{"compound": "rhombohedral NbZrPb2O6", "space_group": "R3m, No. 160", "system": "substitutional Bi impurity at the Pb site (site 1 of 2), 1 in 8", "method": "BEEF-vdW", "remark": "doubtful: a missing or small moment may come from starting with too little spin, or none", "D(E) averaged from about 0.4 eV below to about 0.4 eV above EF [states/eV per atom]": 0.162}
{"compound": "Hf3Mn2Ir", "space_group": "P4/mmm", "system": "Ni substituting for Mn, 1 in 8", "method": "DFT (PBEsol)", "substitutional energy [eV]": -0.52}
{"compound": "tetragonal Ti2HfN3", "space_group": "P4/nmm, No. 129", "system": "substitutional S impurity at the N site (next to 6 Ti), 1 in 24", "method": "HSE03", "D(E) averaged from about 0.4 eV below to about 0.4 eV above EF [states/eV per atom]": 0.326}
{"compound": "Zr2CoZn", "space_group": "P4/mmm", "system": "Al substituting for Zn, 1 in 8", "method": "DFT (PBEsol)", "D(E) averaged from about 0.4 eV below to about 0.4 eV above EF [states/eV per atom]": 0.752, "total spin magnetic moment of the cell [μ_B]": 0.000, "largest on-site spin moment [μ_B]": 0.938}
{"compound": "orthorhombic CuIrMg3", "space_group": "Cmcm, No. 63", "method": "PET-OMat-S (machine-learned potential)", "average volume per atom [Å^3/atom]": 16.6}
{"compound": "monoclinic Nb3TaSc4O16", "space_group": "C2, No. 5", "method": "r2SCAN meta-GGA", "average volume per atom [Å^3/atom]": 11.7}
{"compound": "Ti4Co7Ge6", "space_group": "Im-3m", "method": "WC", "D(E) averaged from about 0.4 eV below to about 0.4 eV above EF [states/eV per atom]": 0.758}
{"compound": "(010)-oriented orthorhombic sodium nickel oxide surface", "space_group": "Pmmn, No. 59", "system": "6.8 Å film", "method": "r²SCAN+rVV10", "total magnetic moment per atom [μB per atom]": 0.25}